DFT results

r2SCAN predicts that Pd9PtSb2 (palladium platinum antimonide) (#123) has a lightness in the CIE L*a*b* color space of 84, a color coordinate a* of -1, a yellowness (b*) of 1 and a C*ab of 2.